DFT results

Cu3Au-type MnNi3 by PBEsol+DMFT -> calculated band gap 0.0 eV [experimental value: band gap = 0 eV (ordered fcc, metallic, no gap)]